Calculated properties

At the r²SCAN level, the As$_\text{Ge}$ defect in tetragonal GeO$_2$ shows a trap level E$_t$ − E$_v$ (+1/-1) of 2.68 eV.
At the r2SCAN with HSE06 band edges level, the O$_\text{i}$ defect in Y$_4$Ga$_2$O$_9$ (P2$_1$/c) shows an emission bandwidth at 300 K for electron capture by a center of charge +1 of 0.80 eV.
According to HSE06, the (131) facet of Mg$_6$Se$_5$S (C2/m) (terminated by Mg$_6$Se$_5$S over Mg$_6$Se$_5$S, from the bulk band edges) has an IP of 5.57 eV.
According to r2SCAN+rVV10 with HSE06 band edges, the Nb$_\text{Hf}$ defect in Hf$_2$TeS$_6$ (C2/m) (defect formation energy minimized over growth conditions) (remark: further charges may be stable) has a formation energy E$_f$ of the defect with charge +1 for a Fermi level at the top of the valence band of -0.21 eV, a formation energy E$_f$ of the defect with charge 0 for a Fermi level at the top of the valence band of 0.84 eV and a formation energy E$_f$ of the defect with charge -1 for a Fermi level at the top of the valence band of 2.17 eV.
At the r2SCAN with HSE06 band edges level, the Be$_\text{Al}$ defect in Al$_2$(CN$_2$)$_3$ (R-3c) (at the chemical potentials of the host's decomposition phases) (remark: further charges may be stable) shows a formation energy E$_f$ of the defect with charge 0 for a Fermi level at the top of the valence band of 2.40 eV and a formation energy E$_f$ of the defect with charge -1 for a Fermi level at the top of the valence band of 3.84 eV.
At the r2SCAN+rVV10 with HSE06 band edges level, the Al$_\text{Ti}$ defect in Li$_3$TlTiS$_4$ (P-43m) (defect formation energy minimized over growth conditions) (remark: further charges may be stable) shows a formation energy E$_f$ of the defect with charge +1 for a Fermi level at the top of the valence band of 0.16 eV, a formation energy E$_f$ of the defect with charge 0 for a Fermi level at the top of the valence band of 0.84 eV and a formation energy E$_f$ of the defect with charge -1 for a Fermi level at the top of the valence band of 2.08 eV.
According to r2SCAN with HSE06 band edges, the F$_\text{O}$ defect in SrGeO$_3$ (P-1) (Wyckoff position 2i (0.04, 0.41, 0.4)) has a trap level E$_t$ − E$_v$ (+1/-1) of 3.73 eV and a trap depth E$_c$ − E$_t$ (+1/-1) of 1.52 eV.
At the r²SCAN level, the H$_\text{i}$–Al$_\text{Hf}$ complex in ordered Hf$_{0.5}$Zr$_{0.5}$O$_2$ (Pc) (long-range-ordered alloy) shows a trap level E$_t$ − E$_v$ (+1/0) of -0.10 eV and a trap level E$_t$ − E$_v$ (0/-2) of 3.57 eV.